DFT results

| Crystal | Symmetry | Method | Theoretical band gap [eV] |
|---|---|---|---|
| PdZn2Al | #123 | r2SCAN | 0.00 |
| ScMg2Pd3 | #65 | r2SCAN | 0.00 |
| Na2TlHgCl6 | #146 | r2SCAN+rVV10 | 0.00 |
| CuAl3Se5 | P1 | r2SCAN | 2.16 |